Calculated properties

Calculations on SrLaAuTe3 [Cmcm] with r²SCAN+rVV10 yield an effective mass of electrons of 0.73 m₀. With r²SCAN, we obtain for La12Ni6Zn [Im-3] a lanthanum 5d density of states at the Fermi energy per eV per lanthanum atom of 0.96, a lanthanum 4f density of states at the Fermi energy per eV per lanthanum atom of 0.096, a nickel 3d density of states at the Fermi energy per eV per nickel atom of 0.24 and a zinc 3d density of states at the Fermi energy per eV per zinc atom of 0.010. Calculations on Zr2Ni9In [P4/mmm, tetragonal] with r²SCAN yield a number of electrons in occupied 5p states per In atom of 2.5 and a centre of gravity of the occupied In 5p states with respect to the Fermi energy of -3.98 eV. With r²SCAN+rVV10, we obtain for SrLa2GeN [P4/mmm, tetragonal] a La NQCC (absolute value) of 166 MHz, a highest-frequency La NQR line of 35.6 MHz, a principal component of the electric field gradient at the germanium site of 1.24 ×10²¹ V/m², an electric field gradient asymmetry η at the germanium nucleus of 0.00, a Ge NQCC (absolute value) of 5.87 MHz and a highest-frequency Ge NQR line of 0.978 MHz. With r²SCAN, we obtain for ScV4Mn5 [P4/mmm] a bare Drude plasma energy of 4.09 eV, a minimum unscreened ħω_p over polarizations of 2.25 eV, a lowest volume plasmon energy Ep of 14.85 eV, an absorptance averaged over the solar spectrum in the opaque limit of 46 %, a luminous transmittance of a 10 nm thick film of 27 % and a bandwidth of hyperbolic dispersion of 0.00 eV. Calculations on SrZnGa2Al [I-4m2, tetragonal] with r²SCAN yield a principal component of the electric field gradient at the strontium site of 2.16 ×10²¹ V/m², an electric field gradient asymmetry η at the strontium nucleus of 0.00, a Sr NQCC (absolute value) of 16.0 MHz, a highest-frequency Sr NQR line of 2.66 MHz, a principal component of the electric field gradient at the zinc site of -3.22 ×10²¹ V/m² and an electric field gradient asymmetry η at the zinc nucleus of 0.00. With HSE, we obtain for GdAgSn [P63mc, hexagonal] a calculated Eg of 0.00 eV. With r²SCAN+rVV10, we obtain for Na2GeSe3 [P21/c, monoclinic] a mh at 3° to [001] of 0.38 m₀, a hole eff. mass (b direction) of 1.2 m₀ and a hole effective mass at 3 degrees from the direction perpendicular to the bc plane of 3.5 m₀.